Relaxed structures from a DFT study of these cases:
- C on O's site with added H near the interface of amorphous Al2O3 on amorphous InGa3Zn2O8
- C on O's site near the interface of amorphous Al2O3 on amorphous InGa3Zn2O8

They can include metastable forms and reference structures, such as a clean host or a free molecule. Learned potentials proposed many of the starting structures, and made any amorphous part.

A periodic cell (Al52CGa30In10O157Zn20, charge +4), relaxed in r2SCAN:
270
Lattice="11 0 0 0 11 0 0 0 25.3497" pbc="T T T"
Ga 8.389 3.815 0.112
In 2.491 3.822 0.327
O 7.787 9.327 0.306
O 0.387 9.933 0.255
Zn 7.298 0.297 0.567
Zn 3.675 0.679 0.731
O 5.65 7.075 0.718
Ga 9.614 9.156 0.826
Ga 5.639 5.174 0.983
Ga 3.563 7.271 1.008
O 8.98 5.388 1.072
O 5.845 3.191 1.217
O 3.714 5.33 1.318
In 0.001 6.226 1.255
O 1.613 7.728 1.275
O 8.973 2.708 1.499
Zn 10.914 2.924 1.507
O 0.45 1.066 1.67
O 3.087 2.34 1.762
Zn 1.534 9.725 1.847
O 3.379 10.154 1.879
O 9.042 10.549 2.059
O 6.37 0.467 2.27
O 0.729 4.453 2.306
O 9.774 7.847 2.256
Zn 8.277 6.393 2.576
Ga 6.038 2.189 2.698
O 4.068 7.747 2.821
O 5.915 5.372 2.941
Ga 10.345 0.426 2.984
Zn 8.773 3.532 3.132
Zn 4.129 4.602 3.235
In 7.384 9.892 3.251
O 7.255 7.826 3.353
Ga 2.837 1.936 3.511
O 0.402 9.889 3.536
Ga 3.903 9.812 3.602
Ga 5.624 7.075 3.655
O 0.736 6.738 3.795
O 4.632 2.702 3.942
Zn 2.552 7.237 3.908
Ga 10.601 8.189 3.855
Ga 1.044 4.856 4.041
O 8.934 5.154 4.027
O 9.931 1.826 4.147
O 7.187 2.602 4.174
O 2.99 0.342 4.327
O 5.577 9.805 4.345
O 1.695 2.893 4.602
O 2.891 5.292 4.569
O 8.579 10.62 4.888
O 2.93 8.781 5.039
Zn 1.618 10.24 5.088
Ga 8.307 1.426 5.2
Ga 5.625 2.511 5.544
O 5.191 7.215 5.505
O 10.12 8.099 5.599
Zn 10.961 2.624 5.676
O 0.343 4.696 5.774
In 8.606 4.721 5.952
Ga 5.496 8.98 5.993
O 6.747 1.256 6.352
In 2.449 3.959 6.373
O 6.434 4.313 6.413
O 9.062 2.674 6.489
Zn 10.889 6.48 6.502
Zn 3.456 7.13 6.462
In 9.018 9.509 6.621
O 0.545 10.491 6.643
O 4.184 2.697 6.732
O 4.729 10.353 7.045
O 7.027 9.131 7.062
O 1.48 7.341 7.255
O 1.058 2.579 7.436
O 9.253 5.945 7.396
O 3.211 5.451 7.631
Zn 1.544 0.727 7.686
C 6.27 4.485 7.687
Ga 0.778 8.969 7.688
Ga 6.476 10.81 7.772
O 8.548 0.095 8.158
O 4.239 7.966 8.335
Ga 4.422 1.935 8.391
In 8.128 2.196 8.39
O 10.073 8.913 8.421
O 7.241 4.239 8.465
Ga 3.88 9.803 8.635
Ga 4.604 4.918 8.701
O 3.178 0.669 8.778
O 6.133 1.411 8.835
O 2.004 9.45 8.942
Zn 2.521 7.087 8.976
Ga 0.33 2.824 9.168
Zn 9.101 5.312 9.184
O 9.592 3.369 9.439
O 0.18 0.913 9.558
O 4.204 3.316 9.575
O 5.705 9.949 9.587
In 5.934 7.86 9.79
Ga 9.545 10.97 9.812
O 1.523 4.015 9.888
O 7.877 7.112 9.899
Ga 9.519 7.98 9.919
O 4.888 6.036 10.1
O 10.403 6.416 10.17
Zn 1.888 0.024 10.295
O 8.246 1.166 10.523
Zn 6.317 0.521 10.688
Ga 2.928 3.281 10.902
O 2.289 6.928 10.871
O 9.726 9.518 10.991
In 0.753 5.415 11.335
O 3.075 9.807 11.271
O 2.31 1.645 11.452
In 9.156 2.648 11.748
Ga 4.103 6.354 11.779
Zn 7.741 6.351 11.836
O 5.895 7.358 12.005
O 5.208 1.198 12.079
O 10.945 3.59 12.105
O 8.154 4.529 12.107
O 3.369 4.61 12.114
Ga 2.202 8.45 12.097
Zn 3.671 0.169 12.548
O 10.24 1.016 12.793
Ga 1.023 1.432 12.836
O 8.374 7.929 12.896
Ga 9.794 9.14 12.886
O 0.566 8.334 13.009
O 3.444 7.503 13.111
O 0.661 5.66 13.379
Ga 6.14 1.939 13.46
Ga 6.615 8.388 13.481
O 1.951 10.934 13.478
O 7.993 2.144 13.584
O 5.971 3.761 13.647
O 6.487 10.18 13.73
Zn 4.076 4.114 13.819
Al 7.819 4.134 13.826
Al 0.161 4.054 13.924
O 1.376 2.733 14.012
Al 0.695 7.091 14.351
O 9.692 10.035 14.469
Ga 9.414 0.947 14.607
O 9.503 4.003 14.58
O 7.492 5.67 14.729
Al 3.743 7.523 14.942
O 4.192 5.714 15.028
O 5.766 7.635 15.008
O 5.493 1.419 15.143
O 3.401 9.334 15.123
Al 2.022 10.461 15.175
O 10.3 7.303 15.346
Al 6.45 10.899 15.326
O 2.077 6.843 15.351
O 3.286 3.438 15.534
Al 5.884 5.797 15.603
Al 1.496 2.5 15.817
O 0.821 4.288 15.802
Al 8.736 6.527 15.763
O 8.05 0.401 15.906
O 10.549 1.91 15.854
Al 2.518 5.142 15.863
O 2.322 0.951 16.037
Al 9.957 9.013 16.001
O 8.269 8.266 16.085
O 0.696 9.646 16.052
Al 4.789 2.729 16.218
Al 9.819 3.56 16.388
O 5.853 4.144 16.471
O 5.763 9.815 16.501
Al 6.62 8.243 16.735
Al 4.104 9.393 16.774
O 9.022 5.18 16.909
O 8.139 2.862 16.956
O 4.102 7.655 16.974
O 6.75 6.402 17.133
Al 7.372 4.409 17.368
Al 8.029 1.208 17.498
O 2.631 5.3 17.6
O 4.357 1.952 17.691
O 2.933 10.203 17.674
O 1.602 2.577 17.757
Al 1.186 9.62 17.797
Al 2.735 1.028 17.937
Al 2.936 6.974 18.135
O 10.265 9.124 18.116
O 10.38 3.474 18.208
O 6.599 0.607 18.338
O 1.474 7.949 18.252
Al 1.301 4.328 18.386
O 9.437 0.821 18.497
O 6.931 8.547 18.46
O 0.972 0.227 18.592
Al 10.994 1.813 18.564
O 0.22 5.705 18.672
Al 7.344 6.851 18.922
Al 9.549 5.05 18.994
Al 10.841 7.426 18.99
O 7.6 4.768 19.081
O 9.087 6.858 19.073
Al 5.196 1.54 19.222
Al 6.473 10.06 19.398
Al 9.552 10.256 19.367
O 4.818 9.344 19.637
O 3.462 0.923 19.697
O 3.595 6.789 19.737
O 2.062 4.209 20.047
O 6.044 2.893 20.122
O 6.076 6.437 20.088
O 8.058 10.061 20.244
O 0.573 1.91 20.272
Al 1.098 0.158 20.492
Al 6.233 4.691 20.5
O 5.789 0.434 20.635
Al 5.013 7.822 20.619
O 2.19 9.726 20.594
O 0.249 7.49 20.72
Al 3.872 10.442 20.686
O 9.83 4.724 20.754
Al 3.081 5.489 20.789
O 10.544 10.338 20.794
Al 1.48 3.016 21.237
O 4.501 4.606 21.393
Al 6.627 1.786 21.453
Al 1.833 8.133 21.528
Al 0.196 5.796 21.556
O 6.347 8.558 21.631
O 8.332 2.217 21.908
O 1.956 6.264 21.881
O 3.704 8.195 21.872
Al 7.735 9.506 21.899
O 7.287 4.81 22.008
Al 8.879 3.976 22.051
O 2.842 2.421 22.24
O 1.139 0.389 22.308
O 0.643 4.03 22.349
O 4.032 10.891 22.511
Al 10.762 10.144 22.596
Al 4.252 3.392 22.654
O 9.235 9.006 22.736
O 5.721 2.42 22.845
O 7.224 0.01 22.897
Al 2.624 0.823 23.046
O 10.214 6.006 23.023
O 0.965 8.812 23.06
Al 8.541 1.269 23.433
Al 6.704 5.726 23.413
O 5.139 6.369 23.451
Al 4.312 7.869 23.458
Al 5.491 10.736 23.524
Al 9.429 7.436 23.575
O 9.335 3.729 23.824
O 10.063 0.449 23.882
Al 0.058 4.27 23.954
O 7.737 7.055 24.025
O 5.46 9.088 24.176
O 4.146 3.468 24.432
O 2.255 0.669 24.734
Al 5.803 2.594 24.738
O 3.018 7.938 24.673
O 7.604 1.928 24.798
O 6.716 4.528 24.793
Al 1.205 8.376 24.793
O 5.292 0.803 24.957
O 0.586 2.733 24.972
O 1.054 5.264 25.035
O 10.389 7.757 25.042
Al 6.666 8.107 25.026
Al 0.505 0.822 25.148

A periodic cell (Al52CGa30In10O157Zn20), relaxed in r2SCAN:
270
Lattice="11 0 0 0 11 0 0 0 25.3497" pbc="T T T"
Ga 8.387 3.841 0.186
O 7.89 9.35 0.229
O 0.325 9.873 0.261
In 2.556 3.889 0.437
Zn 7.58 0.312 0.682
Zn 3.639 0.641 0.702
O 5.639 7.178 0.73
Ga 9.628 9.057 0.893
Ga 5.582 5.22 0.983
Ga 3.488 7.329 1.038
O 8.978 5.407 1.082
O 5.84 3.16 1.228
O 3.725 5.45 1.16
In 10.996 6.157 1.178
O 1.545 7.688 1.189
O 9.075 2.73 1.509
Zn 0.014 2.851 1.633
O 0.443 0.969 1.706
O 3.053 2.275 1.694
O 3.389 10.035 1.728
Zn 1.533 9.671 1.852
O 9.053 10.507 2.114
O 6.324 0.318 2.171
O 0.837 4.464 2.28
O 9.912 7.749 2.282
Ga 6.064 2.055 2.647
Zn 8.321 6.311 2.697
O 6.066 5.49 2.811
O 3.981 7.762 2.839
Ga 10.385 0.338 3.079
Zn 8.819 3.488 3.209
O 7.341 7.907 3.171
Ga 5.676 7.256 3.426
In 7.365 9.95 3.409
Ga 2.891 1.982 3.479
O 0.481 9.823 3.547
Ga 3.917 9.778 3.475
O 7.361 2.355 3.932
O 4.711 2.504 3.932
O 1.059 6.752 3.944
Ga 10.796 8.079 3.873
Zn 4.851 4.566 3.958
Ga 1.315 4.836 4.019
O 2.954 0.302 4.111
O 8.917 5.107 4.141
O 10.047 1.776 4.195
O 5.526 9.656 4.361
Zn 2.925 7.105 4.528
O 1.754 2.9 4.561
O 3.137 5.14 4.646
O 8.639 10.615 4.952
O 3.102 8.916 5.122
Zn 1.698 10.281 5.113
Ga 8.365 1.436 5.216
O 5.173 7.108 5.25
O 6.085 4.232 5.549
Ga 5.552 2.439 5.648
O 10.126 8.101 5.551
Zn 10.924 2.785 5.685
O 0.534 4.702 5.747
In 8.097 4.793 6.027
Ga 4.872 8.868 6.045
O 6.777 1.249 6.33
O 8.995 2.779 6.433
Zn 10.869 6.414 6.392
In 2.467 3.987 6.499
Zn 5.26 5.782 6.634
In 8.963 9.403 6.656
O 0.633 10.442 6.659
O 4.095 2.588 6.798
O 4.671 10.542 6.982
O 6.947 9.034 7.074
O 9.2 6.039 7.232
O 1.029 2.533 7.418
O 1.304 7.212 7.397
Zn 1.666 0.706 7.626
O 3.419 5.309 7.746
Ga 0.822 8.899 7.717
Ga 6.426 10.786 7.7
O 4.369 8.079 7.821
O 8.507 0.119 8.117
O 7.396 4.41 8.198
In 7.999 2.275 8.311
C 6.335 5.435 8.288
Ga 4.41 2.004 8.509
O 10.092 8.99 8.483
Ga 3.948 9.819 8.597
O 6.12 1.431 8.834
Zn 2.699 6.991 8.774
In 6.304 7.65 8.786
O 3.159 0.743 8.872
Zn 9.088 5.191 8.933
O 2.128 9.465 8.857
Ga 0.312 2.729 9.145
Ga 4.705 4.981 9.134
O 9.572 3.266 9.405
O 5.674 9.91 9.442
O 0.167 0.872 9.594
O 4.253 3.308 9.805
Ga 9.519 10.93 9.76
O 1.449 3.988 9.881
Ga 9.534 8.032 9.979
O 4.25 6.523 10.097
O 7.755 7.837 10.237
O 9.859 6.255 10.341
Zn 1.842 10.987 10.259
Zn 6.314 0.358 10.622
O 8.221 1.062 10.57
O 1.609 7.139 10.616
Ga 2.83 3.338 10.965
O 9.93 9.561 11.047
In 0.562 5.456 11.233
O 2.943 9.805 11.304
O 2.286 1.673 11.493
In 9.102 2.623 11.691
Zn 7.846 6.372 11.656
Ga 4.338 6.406 11.907
Ga 2.064 8.348 11.929
O 5.249 1.056 12.083
O 10.885 3.601 12.082
O 8.101 4.484 12.101
O 3.383 4.688 12.122
O 6.036 6.885 12.403
Zn 3.619 0.152 12.498
O 10.216 1.058 12.842
Ga 0.998 1.445 12.837
Ga 9.818 9.148 12.899
O 3.373 7.518 13.027
O 8.496 7.839 13.024
O 0.577 8.392 13.114
O 0.587 5.681 13.342
Ga 6.127 1.886 13.432
O 1.939 0.001 13.521
Ga 6.721 8.23 13.54
O 7.97 2.132 13.615
O 5.929 3.698 13.686
Zn 4.048 4.112 13.796
Al 7.775 4.126 13.809
O 6.535 10.031 13.777
Al 0.11 4.073 13.863
O 1.327 2.771 14.015
Al 0.676 7.09 14.339
O 9.675 10.046 14.5
Ga 9.391 0.955 14.604
O 9.481 4.025 14.593
O 7.465 5.621 14.799
Al 3.709 7.525 14.861
O 4.168 5.717 15.015
O 5.477 1.362 15.133
O 5.743 7.619 15.096
O 3.383 9.319 15.134
Al 2.009 10.463 15.169
O 2.069 6.834 15.333
Al 6.447 10.841 15.313
O 10.322 7.29 15.409
O 3.273 3.43 15.529
Al 5.846 5.797 15.626
Al 8.75 6.508 15.739
Al 1.473 2.514 15.806
O 0.812 4.3 15.84
O 8.025 0.401 15.918
O 10.531 1.918 15.883
Al 2.51 5.144 15.862
O 2.298 0.958 16.05
Al 9.946 9.006 15.996
O 8.253 8.229 16.106
O 0.688 9.656 16.063
Al 4.785 2.704 16.183
Al 9.809 3.574 16.38
O 5.813 4.135 16.489
O 5.751 9.81 16.537
Al 6.591 8.217 16.752
Al 4.09 9.37 16.775
O 9.01 5.192 16.937
O 8.118 2.883 16.97
O 4.087 7.651 17.03
O 6.704 6.375 17.187
Al 7.338 4.436 17.369
Al 8.009 1.222 17.489
O 2.629 5.299 17.607
O 4.362 1.954 17.681
O 2.935 10.213 17.674
O 1.603 2.583 17.766
Al 1.188 9.63 17.788
Al 2.737 1.041 17.921
O 10.246 9.129 18.113
O 10.383 3.483 18.191
Al 2.915 6.971 18.154
O 6.593 0.619 18.346
O 1.463 7.965 18.25
Al 1.265 4.34 18.358
O 9.426 0.834 18.482
Al 10.988 1.82 18.536
O 6.912 8.54 18.48
O 0.96 0.227 18.584
O 0.197 5.737 18.596
Al 9.534 5.064 18.947
Al 7.319 6.84 18.942
Al 10.82 7.441 18.966
O 7.579 4.786 19.091
O 9.066 6.872 19.089
Al 5.2 1.56 19.225
Al 6.453 10.063 19.403
Al 9.539 10.271 19.351
O 4.791 9.356 19.642
O 3.452 0.949 19.689
O 3.537 6.797 19.776
O 6.043 2.906 20.135
O 1.988 4.241 20.063
O 6.036 6.44 20.104
O 0.556 1.91 20.249
O 8.048 10.1 20.229
Al 1.082 0.163 20.477
Al 6.229 4.697 20.531
O 5.779 0.458 20.632
Al 4.987 7.836 20.632
O 2.186 9.74 20.59
O 9.869 4.697 20.666
O 0.262 7.496 20.686
Al 3.864 10.475 20.681
Al 3.035 5.492 20.826
O 10.532 10.338 20.776
Al 1.422 3.023 21.239
O 4.458 4.596 21.397
Al 6.658 1.804 21.481
Al 0.134 5.814 21.533
Al 1.821 8.144 21.527
O 6.341 8.602 21.587
O 8.344 2.33 21.942
O 1.889 6.25 21.924
O 3.684 8.193 21.889
Al 7.709 9.569 21.891
O 7.276 4.865 22.033
Al 8.959 4.191 22.126
O 1.112 0.409 22.279
O 2.79 2.442 22.261
O 0.527 3.987 22.369
O 4.015 10.915 22.489
Al 10.729 10.168 22.589
Al 4.23 3.387 22.674
O 9.199 9.043 22.712
O 7.209 0.098 22.846
O 5.718 2.448 22.848
O 9.87 6.004 22.773
Al 2.592 0.814 23.05
O 0.929 8.826 23.032
Al 8.559 1.37 23.446
O 5.095 6.379 23.428
Al 6.664 5.75 23.451
Al 9.336 7.455 23.535
Al 4.307 7.901 23.486
Al 5.48 10.796 23.526
O 10.047 0.463 23.873
O 9.357 3.698 23.902
Al 0.123 3.944 24.042
O 7.669 7.099 24.038
O 5.485 9.133 24.139
O 4.128 3.472 24.436
O 2.207 0.518 24.706
O 2.996 8.007 24.655
O 7.599 1.913 24.847
Al 5.777 2.588 24.779
O 6.708 4.555 24.826
Al 1.175 8.369 24.77
O 5.204 0.851 24.909
O 0.629 2.575 25.037
O 1.007 5.144 24.965
O 10.373 7.686 24.962
Al 6.67 8.184 25.066
Al 0.491 0.729 25.203

A periodic cell (Al52CGa30In10O157Zn20, charge +3, net moment 1 μB), relaxed in r2SCAN:
270
Lattice="11 0 0 0 11 0 0 0 25.3497" pbc="T T T"
Ga 8.375 3.81 0.14
O 0.344 9.869 0.244
O 7.785 9.335 0.278
In 2.513 3.82 0.397
Zn 7.414 0.331 0.604
Zn 3.672 0.62 0.722
O 5.609 7.096 0.714
Ga 9.591 9.103 0.803
Ga 5.633 5.187 0.987
Ga 3.539 7.279 1.012
O 8.959 5.369 1.091
O 5.84 3.198 1.218
In 10.98 6.173 1.223
O 1.577 7.682 1.235
O 3.712 5.333 1.339
O 8.989 2.682 1.503
Zn 10.928 2.832 1.572
O 0.447 0.973 1.699
O 3.086 2.278 1.75
Zn 1.502 9.678 1.85
O 3.355 10.088 1.857
O 9.023 10.535 2.031
O 6.361 0.458 2.241
O 9.763 7.814 2.219
O 0.774 4.397 2.266
Zn 8.255 6.369 2.594
Ga 6.018 2.173 2.689
O 4.037 7.724 2.83
O 5.926 5.384 2.933
Ga 10.318 0.362 3.024
Zn 8.766 3.498 3.147
Zn 4.157 4.607 3.275
O 7.243 7.829 3.327
In 7.363 9.893 3.251
Ga 2.832 1.917 3.511
O 0.383 9.829 3.538
Ga 3.874 9.775 3.591
O 0.726 6.686 3.726
Ga 5.613 7.087 3.654
Ga 10.579 8.126 3.836
O 4.621 2.693 3.936
Zn 2.534 7.204 3.948
Ga 1.047 4.813 4.021
O 8.926 5.135 4.021
O 9.931 1.816 4.136
O 7.179 2.583 4.153
O 2.965 0.311 4.301
O 5.553 9.785 4.328
O 1.687 2.883 4.586
O 2.885 5.276 4.573
O 8.607 10.614 4.849
O 2.913 8.762 5.039
Zn 1.599 10.217 5.093
Ga 8.3 1.415 5.2
Ga 5.619 2.503 5.545
O 5.191 7.207 5.499
O 10.084 8.044 5.572
Zn 10.954 2.609 5.681
O 0.33 4.684 5.752
In 8.613 4.719 5.958
Ga 5.492 8.975 5.99
O 6.734 1.223 6.317
In 2.437 3.953 6.385
O 6.428 4.301 6.398
O 9.05 2.665 6.483
Zn 10.889 6.464 6.515
Zn 3.467 7.124 6.485
In 9.035 9.501 6.604
O 0.523 10.468 6.644
O 4.171 2.683 6.724
O 7.035 9.127 7.034
O 4.728 10.345 7.039
O 1.478 7.33 7.249
O 1.044 2.578 7.432
O 9.257 5.935 7.409
O 3.21 5.444 7.643
Zn 1.52 0.721 7.682
C 6.266 4.477 7.675
Ga 0.78 8.956 7.707
Ga 6.484 10.803 7.761
O 8.544 0.089 8.146
O 4.246 7.954 8.322
Ga 4.412 1.918 8.383
In 8.135 2.194 8.402
O 7.247 4.246 8.445
O 10.07 8.905 8.424
Ga 3.885 9.794 8.633
Ga 4.61 4.908 8.701
O 3.164 0.655 8.772
O 6.131 1.408 8.817
Zn 2.522 7.082 8.979
O 2.013 9.417 8.958
Ga 0.329 2.821 9.172
Zn 9.099 5.316 9.2
O 9.591 3.374 9.462
O 0.181 0.907 9.561
O 4.214 3.304 9.573
O 5.702 9.942 9.579
In 5.952 7.85 9.771
Ga 9.541 10.955 9.805
O 1.529 4.01 9.891
O 7.893 7.09 9.91
Ga 9.531 7.973 9.927
O 4.904 6.026 10.101
O 10.425 6.414 10.174
Zn 1.879 0.012 10.292
O 8.244 1.157 10.527
Zn 6.317 0.515 10.675
Ga 2.939 3.28 10.896
O 2.306 6.928 10.88
O 9.734 9.511 11.004
In 0.768 5.411 11.338
O 3.076 9.813 11.28
O 2.32 1.647 11.455
In 9.157 2.651 11.736
Ga 4.112 6.361 11.774
Zn 7.743 6.352 11.84
O 5.9 7.357 12.009
O 5.216 1.207 12.075
O 10.951 3.587 12.116
O 8.161 4.531 12.118
O 3.374 4.612 12.114
Ga 2.206 8.451 12.098
Zn 3.665 0.192 12.531
O 10.239 1.025 12.803
Ga 1.021 1.447 12.826
O 8.379 7.921 12.918
Ga 9.799 9.137 12.89
O 0.576 8.339 13.026
O 3.45 7.506 13.117
O 0.668 5.664 13.387
Ga 6.146 1.945 13.453
Ga 6.617 8.392 13.475
O 1.95 10.952 13.479
O 7.997 2.154 13.596
O 5.974 3.767 13.658
O 6.495 10.183 13.733
Zn 4.079 4.119 13.814
Al 7.825 4.134 13.831
Al 0.168 4.058 13.925
O 1.38 2.736 14.018
Al 0.703 7.095 14.358
O 9.694 10.037 14.473
Ga 9.421 0.951 14.603
O 9.511 4.015 14.59
O 7.497 5.671 14.737
Al 3.746 7.53 14.939
O 4.195 5.72 15.032
O 5.767 7.641 15.01
O 5.499 1.426 15.143
O 3.4 9.34 15.129
Al 2.027 10.474 15.166
Al 6.455 10.906 15.323
O 2.084 6.849 15.363
O 10.309 7.308 15.359
O 3.294 3.443 15.534
Al 5.886 5.805 15.6
Al 1.506 2.507 15.818
O 0.835 4.294 15.809
Al 8.74 6.536 15.762
O 8.054 0.409 15.906
O 10.553 1.914 15.86
Al 2.53 5.148 15.867
O 2.332 0.958 16.042
Al 9.962 9.022 16.003
O 0.704 9.662 16.048
O 8.272 8.271 16.09
Al 4.796 2.736 16.213
Al 9.819 3.563 16.384
O 5.852 4.154 16.471
O 5.766 9.825 16.499
Al 6.619 8.25 16.733
Al 4.107 9.402 16.774
O 9.018 5.188 16.914
O 8.137 2.875 16.962
O 4.109 7.667 16.986
O 6.744 6.412 17.133
Al 7.363 4.422 17.369
Al 8.031 1.218 17.494
O 2.648 5.303 17.607
O 4.369 1.97 17.694
O 2.949 10.22 17.685
O 1.615 2.586 17.761
Al 1.2 9.639 17.787
Al 2.749 1.045 17.938
Al 2.937 6.982 18.136
O 10.264 9.137 18.097
O 10.394 3.482 18.184
O 1.482 7.971 18.237
O 6.6 0.623 18.331
Al 1.29 4.343 18.369
O 9.438 0.829 18.491
O 6.919 8.559 18.461
O 0.975 0.236 18.588
Al 10.997 1.822 18.552
O 0.214 5.735 18.586
Al 9.551 5.071 18.942
Al 7.338 6.86 18.922
Al 10.841 7.442 18.953
O 7.589 4.805 19.076
O 9.085 6.88 19.057
Al 5.21 1.569 19.231
Al 6.47 10.083 19.394
Al 9.548 10.261 19.355
O 3.471 0.952 19.699
O 4.818 9.369 19.651
O 3.565 6.807 19.755
O 6.05 2.929 20.122
O 2.009 4.242 20.061
O 6.062 6.462 20.092
O 8.055 10.07 20.234
O 0.567 1.912 20.262
Al 1.086 0.166 20.488
Al 6.239 4.716 20.512
O 5.814 0.476 20.635
Al 5.004 7.844 20.629
O 2.19 9.745 20.59
O 9.879 4.7 20.66
O 0.265 7.5 20.677
Al 3.866 10.472 20.682
Al 3.052 5.505 20.808
O 10.538 10.336 20.783
Al 1.438 3.031 21.239
O 4.474 4.616 21.396
Al 6.659 1.841 21.465
Al 0.15 5.816 21.521
Al 1.823 8.144 21.513
O 6.33 8.592 21.646
O 8.347 2.321 21.939
O 1.904 6.258 21.908
O 3.683 8.195 21.874
Al 7.716 9.553 21.898
O 7.29 4.862 22.015
Al 8.968 4.176 22.108
O 1.119 0.397 22.302
O 2.796 2.445 22.268
O 0.552 4.005 22.366
O 4.028 10.917 22.493
Al 10.741 10.152 22.59
Al 4.228 3.404 22.663
O 9.208 9.033 22.73
O 5.708 2.451 22.844
O 9.904 5.991 22.785
O 7.225 0.063 22.885
Al 2.606 0.817 23.05
O 0.942 8.81 23.038
Al 8.559 1.343 23.429
Al 6.673 5.745 23.423
O 5.104 6.376 23.444
Al 9.348 7.438 23.528
Al 4.294 7.885 23.461
Al 5.49 10.769 23.517
O 10.052 0.455 23.888
O 9.37 3.705 23.892
Al 0.122 4 24.028
O 7.679 7.083 24.045
O 5.431 9.117 24.174
O 4.127 3.48 24.442
O 2.244 0.553 24.727
Al 5.784 2.597 24.742
O 2.994 7.933 24.662
O 7.592 1.944 24.809
O 6.708 4.546 24.8
Al 1.179 8.342 24.767
O 5.26 0.827 24.939
O 0.637 2.599 25.023
O 1.012 5.169 24.998
O 10.373 7.683 24.971
Al 6.628 8.139 25.037
Al 0.505 0.729 25.176
